Computed values

gaseous MgHEt, name: ethylhydridomagnesium / G0W0@ωB97X-D3(BJ)//ωB97X-D3(BJ) (remark: not checked against measurements) / binding energy of occupied level 8 (counted from the highest, with levels of like energy grouped): 23.4 eV
(101)-oriented alpha-cristobalite SiO2 with 4.9 Q3 Si-OH surface sites per nm², band of the O-H stretch of weakly hydrogen-bonded OH bonded to Si (2 modes per cell) at the reacting site before the step O-MoCl4* + BEt3 → O-MoEtCl3* + BEt2Cl (earlier: MoCl5 binds at O-H and loses Cl as HCl), 1.6 nm² supercell / rev-vdW-DF2 / mean length of the stretching bonds: 0.980 Å
Ge (Fd-3m), ordered alloy with Sn on 1 of 8 Ge sites, neutral Ge7Sn cell of symmetry P-43m, in shear on (111) along [11-2], other stresses relaxed / PBEsol / true shear stress (at 1.4% shear strain): 0.47 GPa / true shear stress (at 3.5% shear strain): 1.13 GPa / true shear stress (at 7% shear strain): 2.13 GPa / true shear stress (at 10.5% shear strain): 2.93 GPa / true shear stress (at 14% shear strain): 3.50 GPa / true shear stress (at 17.5% shear strain): 3.90 GPa
amorphous In-Zn-O with In:Zn = 2:1, In atom (bonded to 5 O; 3.07 Å from the defect) at interstitial H (charge -1; as H on metal; nearest metals Zn at 1.6 Å, Zn at 1.8 Å, Zn at 2.9 Å, In at 2.9 Å and In at 3.1 Å) / HSE06 on r2SCAN geometries (remark: such values missed their lab check, which had only other elements; a learned potential made the glass; usually not the lowest form at this charge) / quadrupole coupling C_Q of ¹¹⁵In: -252 MHz
gas-phase dissociative ionization e⁻ + VH(vinyl)3 → V(vinyl)3 + H⁺ + 2 e⁻ / CCSD(T)//ωB97X-D3(BJ) (remark: not checked against measurements; some of this molecule's thresholds have a large triples correction) / thermochemical threshold energy at 0 K: 15.71 eV
AlF3* → AlF2* + F* on the Al-terminated NiAl(100) surface / rev-vdW-DF2 / Al-F distance in the transition state (breaking bond): 3.36 Å / magnitude of the transition state's imaginary frequency (rigid slab): 31 cm-1 / net Bader charge on the adsorbate in the transition state: -1.67 e / zero-point correction to the forward barrier: -0.02 eV
gaseous MnCp(CO)(CNMe)⁻, doublet, anion of: carbonyl(cyclopentadienyl)(methyl isocyanide)manganese / ωB97X-D3(BJ) / zero-point energy: 3.789 eV
HfZrO4 (Pc), Si on Hf's site next to interstitial O, polar orthorhombic phase, Hf and Zr in alternate (001) planes, charge +1, spin 1/2, about C1 symmetry, nucleus: O with 1 Si at 1.80 Å, 2 Zr at 2.12 to 2.79 Å and 1 Hf at 2.31 Å, 2.49 Å from the atom with the most spin / HSE06 (remark: this charge is never the stable one) / principal ¹⁷O hyperfine value (smallest in size): -1.28 MHz / principal ¹⁷O hyperfine value (middle in size): -1.46 MHz / principal ¹⁷O hyperfine value (largest in size): -11.1 MHz / core-polarization part of the isotropic ¹⁷O hyperfine coupling: 2.38 MHz